| formula | space group | method | remark | enthalpy of mixing ΔH_mix from the P213 end members RhSbSe and RhAsSe [meV/atom] |
|---|---|---|---|---|
| monoclinic AsRh2SbSe2 | P21, No. 4 | optB86b-vdW | doubtful: it includes the strain energy of another functional's geometry | 23.01 |